Simulation summary

An N atom (in CH3N; bonded to C, and to 3 Rh of the surface) of the adsorbed product of the step NMe2* → NMe* + CH3* (earlier: NMe2 is adsorbed alone) on clean Rh(111) (surface coverage 1.01 nm⁻²) was studied in PBEsol ΔSCF on r2SCAN+rVV10 geometries (remark: its lab check passed, but had no case like this; the product may have lower forms), where its binding energy of the N 1s photoemission line (zero at the Fermi level, calibrated using one measured line) equals 398.32 eV.

Within PW6B95-D3(BJ)//ωB97X-D3(BJ), the reactant complex of the gas-phase ligand exchange Mo(CH3)3Cl2 + Al(CH3)3 → Mo(CH3)4Cl + Al(CH3)2Cl (doublet) (remark: not checked against measurements) is found to have an enthalpy change from the free reactants at 298 K of -46.8 kJ mol⁻¹.

Within r2SCAN, a Zn atom (neighbours O at 1.96, 2.00, 2.06 and 2.22 Å; H at 1.74 Å; nearest metal In at 2.86 Å; 1.74 Å from the defect) at an O vacancy with one H 2.4 Å away (charge -1; as H on metal; the missing O was bonded to 2 Ga and 1 Zn; the metals nearest to the vacant site are Zn at 1.4 Å, Ga at 1.4 Å, Ga at 2.0 Å, Zn at 3.4 Å and Zn at 3.7 Å) in amorphous phase of InGaZnO₄ (3 K/ps quench) (remark: not checked against measurements; a learned potential made the glass; it may ionize in a larger cell; metals trap two of the electrons, and in HSE06 such forms are almost never as stable as charge +1; without the cell's charged background, about 0.2 eV higher per unit of positive charge; with the core hole its sign may differ) is found to have an initial-state Zn 1s core-level shift (CLS) from the mean Zn binding energy in the defect-free film of -0.14 eV and an initial-state zinc 1s core-electron binding energy minus that of the same atom without the defect of -0.29 eV.

Within r2SCAN + harmonic transition-state theory, N migration by the interstitial mechanism in WC [P-6m2] (at rest N takes a site of C and pushes that atom out, in the fastest direction, nearly isotropic, under 1 bar of N2, as if the solution stayed dilute and no compound formed) (remark: not checked against measurements; a lower path may have been missed) is found to have a log₁₀ of the permeability Φ (atoms m⁻¹ s⁻¹) at 100 °C of -68.2, a log₁₀ of the permeability Φ (atoms m⁻¹ s⁻¹) at 400 °C of -29.5 and a log₁₀ of the permeability Φ (atoms m⁻¹ s⁻¹) at 800 °C of -11.5.

The O-O pair (Oᵢ–Oᵢ) in hafnium zirconium oxide HfZrO₄ [No. 7] (C1-symmetry defect of charge 0 at a 3-fold coordinated oxygen site, polar orthorhombic structure with alternating (001) layers of hafnium and zirconium) was studied in r2SCAN (remark: the structure may be metastable in r2SCAN), where its oxygen–oxygen bond distance (shortest in the defect centre) equals 1.453 Å, its 2nd shortest O-O bond at the defect site equals 1.456 Å and its net integrated spin magnetization equals 0 μB.

The Zn-C pair (Zn(Al)–C(Al)) in sapphire (Al₂O₃) (charge +1, spin 1/2, about C1 symmetry, nucleus: O with 2 Al at 1.83 to 1.91 Å and 1 Zn at 1.94 Å, with the most spin) was studied in r2SCAN on HSE06 geometries (remark: in a test radical the isotropic part was over 25% off the all-electron value), where its isotropic hyperfine parameter a for ¹⁷O equals -87.6 MHz and its anisotropic part b of the ¹⁷O hyperfine interaction (A∥ = a_iso + 2b) equals -106 MHz.

Within ωB97X-D3(BJ), the ligand-exchange pathway from TaH₂F₃ + SiH₄ to TaH₃F₂ + SiH₃F in the gas phase is found to have a reaction entropy ΔS_r (298 K, 1 bar) of 14.9 J/(mol K) and a ΔZPE_rxn of 1.0 kJ mol⁻¹.

an antiparallel bilayer of GaSe-type InS on SnSe2 in AbC CbbC stacking (sites lettered from the bottom, anions in capitals, strained to a common lattice) was studied in r2SCAN+rVV10 (remark: not checked against measurements), where its energy relative to AbC AccA stacking equals 78.79 meV per unit cell, its van der Waals gap (distance between facing atomic planes) equals 3.811 Å and its electrostatic potential step Δφ across the slab (vacuum above minus below) equals 13.9 mV.

Within r2SCAN, vacancy-mediated migration of Mg in hafnium nitride HfN [No. 225] (Hf-site substitutional–vacancy pair, vacancy also on the Hf site) is found to have a net Bader charge of the Mg atom in the transition state of 1.70 e, a Mg magnetic moment at the saddle point of 0 μB, a saddle-point relaxation volume of 2.2 Å3, a minimum Mg-N distance at the transition state of 2.06 Å and a minimum Mg-Hf distance at the transition state of 2.62 Å.

a bilayer of ZrSSe (S-Zr-Se from the bottom) in AbC AcB stacking (stacking listed bottom to top, anions in uppercase) was studied in LDA (remark: not checked against measurements), where its van der Waals gap (distance between facing atomic planes) equals 2.898 Å, its electrostatic potential step Δφ across the slab (vacuum above minus below) equals -26.7 mV, its interlayer shear mode (SM) frequency for rigid layers equals 14.1 cm^-1 and its rigid-layer breathing mode frequency equals 36.1 cm^-1.

Within LDA, a bilayer of H-MoSeTe (Se-Mo-Te from the bottom) in AbA BcB stacking (stacking listed bottom to top, anions in uppercase) (remark: not checked against measurements) is found to have a computed E_g of 0.81 eV.

A C atom (in C11H24HfN3; bonded to 3 H and N; C-N 1.47 Å; one of 2 alike) of reacted HfCp(NMe2)3 (turned into C11H24HfN3 (with H from the slab, on Hf and O)) on monoclinic HfO₂(001) hydroxylated to 7.6 bridged OH groups/nm² (surface coverage 0.95 nm⁻²) was studied in r2SCAN+rVV10 (remark: other products may be lower), where its length of the C–H bond equals 1.09 Å and its vertical position with respect to the top non-H surface atom prior to adsorption equals 1.8 Å.

amorphous In-Ga oxide (In:Ga = 1:2) (defect-free, quenched sample 3) was studied in HSE06 ΔSCF on r2SCAN geometries (remark: such values missed their lab check; a learned potential made the glass), where its Δ[E_B(O 1s) − E_B(In 3d)] (mean binding energies, relative to crystalline In₂O₃) equals 0.23 eV and its shift of the average ΔBE (O 1s − Ga 2p) from its value in crystalline β-Ga₂O₃ equals -0.30 eV.

Na-doped polar orthorhombic ZrO₂ (Pca2₁) with Na on 6.25% of cation sites and charge-compensating vacancies on 4.69% of O sites (σ = 0, Zr₃₀Na₂O₆₁ SQS (one configuration), monodomain, direction 1 = longest axis, direction 3 = +P defined from the fluorite structure) was studied in HSE06 (remark: not checked against measurements), where its elastic modulus C44 equals 70 GPa, its elastic modulus C55 equals 64 GPa and its elastic modulus C66 equals 89 GPa.

Within HSE06 at r2SCAN's lattice, the Be-B pair (Be(Ga)–B(Ga)) in wurtzite GaN (charge 0, Cs symmetry, local vibrational mode: the 3rd highest of 11) (remark: may lie within the host's longitudinal optical band) is found to have a wave number within the harmonic approximation of 793 cm^-1.

Within HISS, N on O's site with added F near the interface of amorphous Al2O3 on amorphous InGaZnO4 (6.5 Å into the amorphous InGaZnO4 from interface 1) (remark: one site in one model; includes a wider rearrangement of the stack; its depth differs with its charge; an unsure charge correction; not checked against measurements) is found to have a dissociation energy for release of a free F atom, defect charge q = +4 in both initial and final states of 4.30 eV.

A Ga atom (bonded to 5 O; to 4 O without the defect; 3.54 Å from the defect) at interstitial H (charge -1; as H on metal; nearest metals Ga at 1.6 Å, Zn at 2.3 Å, Zn at 2.4 Å, Ga at 2.7 Å and Zn at 3.1 Å) in amorphous oxide with a metal composition of In:Ga:Zn = 1:3:2 was studied in r2SCAN (remark: such values missed their lab check; a learned potential made the glass; usually not the lowest form at this charge), where its ⁷¹Ga quadrupolar coupling constant C_Q equals -12.6 MHz and its EFG tensor asymmetry equals 0.76.

The band of the antisymmetric Ge-H stretch of GeH3 bonded to Ge (2 modes per cell) at the reacting site after the step Ge2H6(g) → Ge2H5* + H* (at two bonded surface atoms (bare Si and bare Si)) on Si(110) with adsorbed H covering the rest of the surface (cell area 1.3 nm²) was studied in PBEsol (remark: the product may have lower forms), where its ω_harm (intensity-weighted mean) equals 2095 cm^-1.

a single F atom on a pristine freestanding hexagonal SiO₂ bilayer was studied in transition-state theory on r2SCAN+rVV10 (remark: not checked against measurements; a lower path may be missing; probably too high, as another way lies lower; the top is that of leaving the landing site, not of the opening itself; rough, by a factor of ten or more; no tunnelling), where its log10 A in s⁻¹, penetration from the landing site, 25 °C equals 12.9 and its log10 A in s⁻¹, penetration from the landing site, 400 °C equals 12.8.

Within transition-state theory on rev-vdW-DF2//r2SCAN+rVV10, the reaction B(C2H5)3(g) + H* → B(C2H5)2* + C2H6(g) (exchange with a surface group; the molecule's C atom bonds to the surface group's H atom, and the rest of the molecule stays on the surface) at a surface In atom on H-covered (0001) surface of InN (H on 3 of every 4 surface atoms, 1.30 nm² slab cell) (remark: not checked against measurements) is found to have a log10 of the rate constant in s⁻¹ from the adsorbed state at 400 °C of 6.5, a log10 of the rate constant in s⁻¹ from the adsorbed state at 550 °C of 7.7 and a log10 of the rate constant in s⁻¹ from the adsorbed state at 700 °C of 8.5.

An O atom (bonded to 1 Ga and 2 Zn at 1.82 to 1.97 Å) in amorphous Ga-Zn mixed oxide with a molar Ga-to-Zn ratio of 1:5 (sample 7, generated by quenching, no defect introduced) was studied in HSE06 on r2SCAN geometries (remark: such values missed their lab check; a learned potential made the glass), where its ¹⁷O quadrupole coupling C_Q (eQV_zz/h) equals 3.94 MHz.

an O vacancy with added F near the interface of monoclinic HfO2(001) on amorphous SiO2 (0.2 Å into the monoclinic HfO2 from interface 1) was studied in HSE06 (remark: one site in one model; the defect moves or rebonds away from this site), where its total spin magnetization in charge state 0 equals 1 μB, its shortest bond distance from the F atom, to a neighbouring Hf, charge state 0 equals 2.067 Å, its IAO atomic charge of F for the defect in charge state 0 equals -0.47 e and its largest atomic Hirshfeld spin population, on Si, charge state 0 equals 0.62 μB.

Within HSE06, the Zn-Zn pair (Zn(Ga)–Zn(Ga)) in zinc-blende GaP (charge -1, spin 1/2, about C2v symmetry, nucleus: P with 4 Ga at 2.36 to 2.38 Å, 7.7 Å from the atom with the most spin, mean of 2 alike) (remark: probably depends on the cell's size) is found to have a Voronoi spin population of the atom of 0.026 electrons, a s-orbital spin population in the atom's PAW sphere of 0.001 electrons and a p-orbital spin population in the atom's PAW sphere of 0.017 electrons.

N at a vacancy trap on the Ti sublattice of titanium silicide Ti₅Si₃ [No. 193] (most stable inequivalent Ti site, N coordinated by 5 Ti, vacancy formation included, μ_N from N₂ gas, μ_Ti from elemental Ti) was studied in PBEsol on rescaled r2SCAN geometries (remark: not checked against measurements; a site further from the vacancy may bind it more), where its dissolution energy neglecting zero-point vibrations equals 0.08 eV and its ZPE-corrected solution energy (ZPE from r2SCAN) equals 0.09 eV.